Calculated properties

ScCdS2 (space group R-3m); SCAN; electronic density of states near the Fermi level (within about 0.2 eV) 0.691 states/eV per atom; mean magnitude of the group velocity on the Fermi surface 2.972 10⁵ m/s
Sn2CdPbSb4 (space group I-4), ε_biax = +1.6% in the (001) plane, all other strains zero; HSE06; electronic density of states near the Fermi level (within about 0.2 eV) 0.170 states/eV per atom; E_strained − E_unstrained 4.836 meV per atom; avg. in-plane stress (+ = tension) 1.234 GPa
Sc4SiGeS2 (space group I-4m2); rev-vdW-DF2; electronic density of states near the Fermi level (within about 0.2 eV) 0.216 states/eV per atom
Zn2Pt2YSr (space group P-3m1); revTPSS (remark: doubtful); electronic density of states near the Fermi level (within about 0.2 eV) 0.567 states/eV per atom
Ga2ZnCu2Mg (space group P-3m1), constrained to the MgIr2ZnGa2 lattice; r2SCAN; electronic density of states near the Fermi level (within about 0.2 eV) 0.251 states/eV per atom; ħω_p (directional average) 7.366 eV; free-carrier plasma energy in the ab plane 6.952 eV; intraband plasma frequency ω_p (E ∥ c) 8.130 eV; directionally averaged resistivity–mean free path product 10.18 10⁻¹⁶ Ω m²; in-plane ρλ product 11.25 10⁻¹⁶ Ω m²
CuMo2Nb (space group Ama2); PBEsol; electronic density of states near the Fermi level (within about 0.2 eV) 1.035 states/eV per atom; isotropic shear modulus μ (Hill approximation) 85.77 GPa; polycrystalline Young's modulus (Hill) 228.6 GPa; ν_VRH 0.333; polycrystalline P-wave velocity 5.935 km s⁻¹; shear sound speed (polycrystalline) 2.973 km s⁻¹
C2Si3 (space group Imm2); PBEsol; electronic density of states near the Fermi level (within about 0.2 eV) 0.319 states/eV per atom
fluorite-type Al2Au, (111) biaxial strain, ε = -1%; SCAN; electronic density of states near the Fermi level (within about 0.2 eV) 0.288 states/eV per atom; mean magnitude of the group velocity on the Fermi surface 11.30 10⁵ m/s; E_strained − E_unstrained 2.609 meV per atom; avg. in-plane stress (+ = tension) -2.197 GPa
Al4MgSr (space group P6/mmm), ε_[11-20] = -1%, uniaxial; vdW-DF-cx; electronic density of states near the Fermi level (within about 0.2 eV) 0.490 states/eV per atom
PbSi4C (space group Imm2), ε_[010] = -3.6%, uniaxial; HSE06; electronic density of states near the Fermi level (within about 0.2 eV) 0.224 states/eV per atom; E_strained − E_unstrained 10.84 meV per atom; stress along the uniaxial loading direction (positive for tension) -5.399 GPa
CoFeVGe (space group F-43m), constrained to the VFeCoSi lattice; PBEsol; electronic density of states near the Fermi level (within about 0.2 eV) 0.538 states/eV per atom; mean magnitude of the group velocity on the Fermi surface 1.954 10⁵ m/s; near-E_F spin polarization 82.88 %; maximum atom-resolved spin moment 1.037 μB
TaSc6SbO2 (space group Fm-3m), constrained to the Sc6TaNbO2 lattice; HSE06; electronic density of states near the Fermi level (within about 0.2 eV) 1.014 states/eV per atom
Au2P2TeSe3 (space group P1); BEEF-vdW; electronic density of states near the Fermi level (within about 0.2 eV) 0.218 states/eV per atom
AlY2Si2 (space group Immm), (001) biaxial strain, ε = -1%; HSE06; electronic density of states near the Fermi level (within about 0.2 eV) 0.355 states/eV per atom; E_strained − E_unstrained 2.221 meV per atom; avg. in-plane stress (+ = tension) -1.852 GPa
Co3CdGe2 (space group P6/mmm); r²SCAN+rVV10; electronic density of states near the Fermi level (within about 0.2 eV) 0.553 states/eV per atom; maximum atom-resolved spin moment 1.175 μB
GaCoMn2 (space group F-43m); r2SCAN (remark: doubtful: the run may have ended in a false, metastable or unconverged electronic or spin state); electronic density of states near the Fermi level (within about 0.2 eV) 0.252 states/eV per atom; mean magnitude of the group velocity on the Fermi surface 6.705 10⁵ m/s; near-E_F spin polarization 67.99 %; maximum atom-resolved spin moment 3.675 μB